When the aqueous conversion of [Ba(HO2)(OH)(H2O)6] (distorted square antiprismatic, singlet, ligand bound by 1 OH, protonated at coordinated O) to [Ba(HO2)(OH)(H2O)4] (capped trigonal prismatic, singlet, ligand bound by 1 O and 1 OH, protonated at coordinated O) (balanced by liquid water; ligand, in any protonation state: peroxide) is calculated with PBE0-D3(BJ)/SMD//B3LYP-D4 with no outer waters (remark: not checked against measurements), the standard Gibbs energy change at 25 °C is -4.1 kJ/mol.

We ran r²SCAN+rVV10//rev-vdW-DF2 on *NH3 + *Br → *NH2 + *HBr on ScSi(010) (Sc/Si-terminated, cell axes c < a < b) (remark: the same calculation in rev-vdW-DF2 missed its lab check; a lower minimum lies just before the saddle) and found that its activation barrier from the separately adsorbed reactants is 2.70 eV.

When the reaction O-H* + Ta(NMe2)5 → O-Ta(NMe2)4* + HNMe2 (first ligand exchange) on wurtzite ZnO(10-10) with a hydroxylated surface: terminal OH 3.0 nm⁻², bridging OH 3.0 nm⁻², H2O 3.0 nm⁻² (lateral cell area of 1.34 nm²) is calculated with r²SCAN+rVV10 (remark: crowded by its periodic images), the zero-point correction to the activation barrier (from the adsorbed state) is -0.08 eV and the zero-point correction to the transition-state energy (relative to the separated reactants) is -0.10 eV.

We ran r2SCAN on the recoil ejection of Cl from the surface of α-quartz SiO2(0001), initially bare and closed by siloxane bridges, with 0.7 HCl per nm² added (T = 0 K, cell area A = 1.44 nm², outward recoil ⊥ surface, outermost Cl bound to 1 surface Si) (remark: not checked against measurements) and found that its frozen-atom removal energy (to take neutral Cl far away with every atom frozen) is 5.01 eV.

When an O atom (bonded to 2 Ga and 2 Zn; 2.57 Å from the defect) at an O vacancy (charge 0; the missing O was bonded to 2 Ga and 1 Zn; nearest metals Zn at 1.3 Å, Ga at 1.6 Å, Ga at 2.8 Å, Ga at 3.2 Å and Ga at 3.5 Å) in amorphous Ga-Zn oxide (Ga:Zn = 2:1) is calculated with LAK on r²SCAN geometries (remark: such values missed their lab check; a learned potential made the glass; includes a lasting rearrangement of the glass), the quadrupole coupling C_Q of ¹⁷O is 2.26 MHz.

When the reaction In(CH3)3(g) → In(CH3)2* + CH3* (dissociative adsorption; In(CH3)2 goes to the N atom and CH3 to the In atom) at two top atoms that face each other across a trough (bare In and bare N) on clean InN(10-10) (1.61 nm² cell) is calculated with r²SCAN+rVV10 (remark: this method missed its lab check on barriers; no saddle was found; the barrier from the intact adsorbed state is unknown), the activation barrier (from the start of the path) is 0.00 eV.

We ran HSE06-D3(BJ)//r²SCAN+rVV10 with a CCSD(T) cluster correction on the etch step (*Si)SiF3 + Cl(g) → *Si• + SiClF3(g) (Cl• breaking the last Si-Si back bond; once the site has reacted with 2 F2) on mono-F-terminated Si(111), one F per top-layer Si (A = 1.15 nm² per surface cell) (remark: not checked against measurements; an adsorbed atom starts beneath the surface; without the halogen atom's spin-orbit coupling) and found that its adsorption energy before reaction (negative if bound) is -0.06 eV and its reaction energy (from the separated reactants to the separated products) is -2.83 eV.

When the reaction F* + SiF3* → SiF4 (ligand's removal by a reducing agent's fragment; following SiF4 → SiF3* + F*; the grafted Si is bonded to three Ta of the surface) on bare Ta(110) (1.23 nm² cell) is calculated with r²SCAN+rVV10 (remark: not checked against measurements; other bonds change too), the reaction energy (to the separated products) is 2.32 eV, the reaction energy (to the adsorbed products, before desorption) is 0.12 eV and the desorption energy of the gaseous product is 2.19 eV.

We ran r²SCAN ΔSCF on r²SCAN+rVV10 geometries on an O atom (in C9H21O3Ti; bonded to C and Ti, and to In of the surface; one of 2 alike) of the adsorbed product of the step O-H* + Ti(OiPr)4 → O-Ti(OiPr)3* + iPrOH on hydroxyl-terminated bixbyite In2O3(111) with 3.4 bridging OH groups per square nanometer (surface concentration Γ = 0.56 nm⁻²) (remark: its lab check passed, but had no case like this; the product may have lower forms) and found that its core-level O 1s binding energy (from the vacuum level of the adsorbate-free surface, calibrated to one measured line) is 535.82 eV, its core-level O 1s binding-energy shift (relative to the substrate's own line) is 1.95 eV, its initial-state part of the O 1s shift (relative to the substrate's own line) is 1.21 eV and its final-state (screening) part of the O 1s shift (relative to the substrate's own line) is 0.74 eV.

We ran rev-vdW-DF2//r²SCAN+rVV10 on the etch step (*Ge)(*Si)(*SiCl)GeCl + Cl(g) → (*Si)(*SiCl)GeCl2 + *Ge• (Cl• breaking the Ge-Ge back bond) on Si0.5Ge0.5(100)-(2×1), with one Cl on each dimer atom (at a site where one Ge atom starts bonded to Cl at 2.16, Si at 2.41, Si at 2.47, Ge at 2.44 Å, 1.22 nm² cell) (remark: r2SCAN+rVV10 missed its lab check on barriers; a structure isn't fully relaxed; its electronic state is in doubt; one random arrangement of the alloy; other bonds change too; semilocal DFT tends to lower or remove radicals' barriers; the saddle may be that of another motion) and found that its activation barrier (from an intermediate) is 0.36 eV, its reverse barrier (from an intermediate) is 1.34 eV and its overall barrier (largest rise from any state to a later one) is 0.36 eV.

When the bound B–vacancy pair, with the vacancy on the Co site, in CoSi2 (cobalt disilicide) (Fm-3m) (B at a site neighboring 8 Si) is calculated with r2SCAN, the Bader charge of B is -1.59 e and the Bader volume of B is 12.8 Å³.

When Cl on C's site next to Ti on Si's site in 4H-SiC (P63mc) (4H polytype, charge +1, spin 1, on the quasi-cubic site of C and the quasi-cubic site of Si, about Cs symmetry, nucleus: C with 4 Si at 1.87 to 1.89 Å, 5.98 Å from the atom with the most spin) is calculated with r²SCAN on HSE06 geometries (remark: the ground state is unsure; in a test radical the isotropic part was over 25% off the all-electron value), the isotropic ¹³C hyperfine coupling a is 16.0 MHz and the axial ¹³C hyperfine coupling b (A∥ = a + 2b) is 0.78 MHz.

When the F-decorated V_O near the interface between SiO2 and the polar GaN surfaces (interface 2 between GaN (N face, (000-1)) and amorphous SiO2, 1.4 Å into the SiO2) is calculated with r2SCAN (remark: one site in one model; one charge is only metastable; the same calculation in HSE06 missed its lab check), the transition level above valence band of GaN (+1/0) is 3.21 eV.

When the gas-phase dissociative electron attachment e⁻ + SnMe3Et → SnMe2Et + CH3⁻ is calculated with CCSD(T)//ωB97X-D3(BJ) (remark: not checked against measurements), the thermochemical threshold energy at 0 K is 2.95 eV.

We ran PBEsol ΔSCF on r²SCAN+rVV10 geometries on a surface Pt atom (bonded to 9 Pt, and to C and Mo of the adsorbate; 0.1 Å above the adsorbate-free surface's top heavy atom; one of 2 alike) beside reacted Mo(CO)6 (split into C5MoO5 (on Pt) and CO (on Pt)) on bare Pt(111) surface (surface concentration Γ = 0.94 nm⁻²) (remark: its lab check passed, but had no case like this; other products may be lower) and found that its core-level Pt 4f7/2 binding energy (from the Fermi level, calibrated to one measured line) is 71.31 eV and its core-level Pt 4f7/2 binding-energy shift (relative to the substrate's own line) is 0.25 eV.

We ran r²SCAN on r²SCAN+rVV10 geometries on an O atom (in C2H7O3Sn; bonded to C and Sn, and to In of the surface) of the adsorbed product of the step O-Sn(OMe)3* + H2O → O-Sn(OH)(OMe)2* + MeOH (earlier: Sn(OMe)4 monomer binds at O-H and loses OMe as MeOH) on amorphous InGaZnO4 with 6.9 OH per nm² (coverage 0.86 per nm²) (remark: one small patch, and a learned potential made the glass; the surface is metastable, as it has a lower form; the product may have lower forms) and found that its Bader charge of O (ground state) is -1.21 e, its Bader charge of O (with the core hole, counting its charge) is -0.72 e and its adsorbate's gain of Bader electrons with the core hole (which overstates the charge transfer) is 0.25.

When the etch step H2O2(g) → H2O (near the surface, with no covalent bond to it) + O (on a further C and a further H), with the surface's C-H parted (the first reaction of H2O2 near the C-C dimer bond of (*C)2(*CH)CH) on 2×1 dimer-reconstructed diamond(100) surface, one H per dimer atom (A = 1.01 nm² per surface cell) is calculated with transition-state theory on rev-vdW-DF2//r²SCAN+rVV10 (remark: r2SCAN+rVV10 missed its lab check on barriers; another bond may react more easily; its electronic state is in doubt), the log10 of the rate of crossing the barrier in s⁻¹ (from the gas at 1 Torr, per free site, 25 °C) is -14.4, the log10 of the rate of crossing the barrier in s⁻¹ (from the gas at 1 Torr, per free site, 250 °C) is -6.7, the log10 of the rate of crossing the barrier in s⁻¹ (from the gas at 1 Torr, per free site, 600 °C) is -2.4 and the log10 of the rate constant of crossing the barrier in s⁻¹ (from the adsorbed state, 25 °C) is -6.9.

We ran r²SCAN ΔSCF on r²SCAN+rVV10 geometries on a C atom (in C9H24N3Zr; bonded to 2 H, N and C; C-N 1.45 Å, C-C 1.53 Å; one of 2 alike) of the adsorbed product of the step Zr(NEtMe)4 → Zr(NEtMe)3* + NEtMe* on clean TiN(100) surface (surface concentration Γ = 0.86 nm⁻²) (remark: its lab check passed, but had no case like this; the product may have lower forms; the hole is probably overscreened in this small cell) and found that its core-level C 1s binding energy (from the Fermi level, calibrated to one measured line) is 286.62 eV.

We ran HSE06 on Hf on Ga's site near the interface of amorphous HfO2 on amorphous InGaZnO4 (3.3 Å into the amorphous InGaZnO4 from interface 1, at a site bonded to 4 O) (remark: one site in one model; shallow levels aren't counted) and found that its stable charge across the gap of amorphous InGaZnO4 is 1 e.

When F substituting for O paired with La substituting for Hf in HfZrO4 (HZO) (Pc) (polar orthorhombic phase, Hf and Zr in alternate (001) planes, charge +1, spin 1/2, on the O site with 1 Hf and 2 Zr at a mean 2.11 Å, about C1 symmetry, nucleus: O with 1 O at 2.07 Å, 1 Hf at 2.10 Å, 1 Zr at 2.11 Å and 1 La at 2.32 Å, with the most spin) is calculated with HSE06 (remark: a lower, rearranged state exists), the net p spin on the atom (in its PAW sphere) is 0.450 electrons.

When Pd on Mg's site in MgO (Fm-3m) (charge +1, spin 1/2, about D4h symmetry, nucleus: O with 5 Mg at 2.05 to 2.11 Å and 1 Pd at 2.21 Å, 2.21 Å from the atom with the most spin, mean of 2 alike) is calculated with r²SCAN on HSE06 geometries, the quadrupole coupling eQVzz/h of ¹⁷O is -2.78 MHz and the net spin on the atom (in its Voronoi cell) is 0.152 electrons.

When the reaction CH3CH(CH3)OH* → CH3CH(CH3)O* + H* on Rh(111) precovered with 1.9 acac per nm² (1.57 nm² cell, acac: acetylacetonate) is calculated with rev-vdW-DF2 (remark: this method missed its lab check on clean surfaces' barriers; the barrier may be too high, as the path starts above the reactants' lowest state; the clean surface's cell may differ in width), the energy of the transition state less that on the clean surface, both relative to the gas is 0.05 eV.

We ran ωB97M-V/SMD//B3LYP-D4 on H3PO4 attack on a Si(OH)3-OSiH3 cluster representing SiO2 with Si–O bond rupture in aqueous medium (6 additional explicit water molecules, 1 M etchant, associative mechanism) (remark: this method missed its lab check) and found that its Gibbs energy of the reactant complex relative to the separated reactants (25 °C) is 19.0 kJ/mol, its Gibbs energy of the first transition state relative to the separated reactants (Si-O forms, 25 °C) is 59.0 kJ/mol, its Gibbs energy of the first intermediate relative to the separated reactants (adduct, 25 °C) is 54.4 kJ/mol, its Gibbs energy of the third transition state relative to the separated reactants (Si-O breaks, 25 °C) is 65.3 kJ/mol and its Gibbs energy of the product complex relative to the separated reactants (25 °C) is 35.2 kJ/mol.

We ran r²SCAN on HSE06 geometries on Ti substituting for Hf paired with a native O interstitial in m-hafnium oxide (charge -1, spin 1/2, about C1 symmetry, nucleus: Ti with 7 O at 1.86 to 2.52 Å, part of the defect, 3.61 Å from the atom with the most spin) (remark: transition-metal guests' couplings missed their lab check; this charge is never the stable one; in a test radical the isotropic part was over 25% off the all-electron value) and found that its isotropic ⁴⁷Ti hyperfine coupling a is -0.12 MHz and its axial ⁴⁷Ti hyperfine coupling b (A∥ = a + 2b) is -0.07 MHz.

When the reaction Al(CH3CH(CH2)CH3)(EtCp)* → Al(EtCp)* + CH3CH(CH2)CH3* on Al-terminated NiAl(100) is calculated with rev-vdW-DF2 (remark: this method missed its lab check; an adsorbate's ring lies on the surface, and has nearly left its metal), the activation barrier from the adsorbed reactant is 0.62 eV.

We ran HSE06-D3(BJ)//r²SCAN+rVV10 on the etch step (*Ge)2(*GeI)GeI → the surface without it + GeI2(g) (GeI2 leaving, with its neighbour's I; once the site has reacted with 1 I2) on unpassivated Ge(100) surface, p(2×2) reconstruction with buckled dimers (A = 1.28 nm² per surface cell) (remark: r2SCAN+rVV10 missed its lab check on desorption; for the first to leave a perfect terrace; its electronic state is in doubt) and found that its reaction energy (to the separated products) is 4.66 eV.

When gaseous BH(NEt2) (name: (diethylamido)hydridoboron) is calculated with G0W0@ωB97X-D3(BJ)//ωB97X-D3(BJ) (remark: not checked against measurements), the binding energy of occupied level 13 (counted from the highest, with levels of like energy grouped) is 20.0 eV, the binding energy of occupied level 14 (counted from the highest, with levels of like energy grouped) is 21.2 eV, the binding energy of occupied level 15 (counted from the highest, with levels of like energy grouped) is 23.5 eV, the binding energy of occupied level 16 (counted from the highest, with levels of like energy grouped) is 24.7 eV and the binding energy of occupied level 17 (counted from the highest, with levels of like energy grouped) is 28.3 eV.

When Si2Cl6(ads) → SiCl2SiCl3(ads) + Cl(ads) on Si-terminated Mo5Si3(110) is calculated with rev-vdW-DF2 (remark: not checked against measurements), the reaction energy (each species adsorbed separately) is -2.12 eV.

When CH2OH* on Ru(0001) bearing 3.1 pre-adsorbed N,N′-dimethylacetamidinate (Me-amd) ligands per nm² (1.59 nm² cell, Me-amd: N,N'-dimethylacetamidinate) is calculated with RPBE//rev-vdW-DF2 (remark: the same calculation in rev-vdW-DF2 missed its lab check on clean surfaces), the formation energy (against CH4(g), H2O(g) and H2(g)) is 2.72 eV.

We ran r2SCAN on Ir interstitial migration in WSi2 (tungsten disilicide) (I4/mmm) (remark: not checked against measurements) and found that its migration barrier (within the (001) plane) is 3.64 eV and its upper bound on the migration barrier (in all three dimensions) is 4.11 eV.

We ran TASK on interstitial H near the interface of SiO2 on Si0.75Ge0.25(110) strained to Si (9.4 Å into the Si0.75Ge0.25 from interface 2, bonded to 1 Ge + 1 Si at charge +1, bonded to 1 Si at charge -1) (remark: one site in one model; shallow levels aren't counted; includes a wider rearrangement of the stack; its depth differs with its charge) and found that its stable charge with the Fermi level at the VBM of Si0.75Ge0.25 is 1 e and its stable charge with the Fermi level at the CBM of Si0.75Ge0.25 is -1 e.

We ran PBEsol on the band of the N-H stretch of NH bonded to two Mo and N (one mode per cell) at the reacting site after the step N2H4 → NHNH2* + H* (N2H4 dissociates at a bond to H) on bare Mo(110) (1.1 nm² cell) (remark: not checked against measurements; the product may have lower forms) and found that its infrared intensity (per cell, field normal to the surface) is 1.7 km/mol.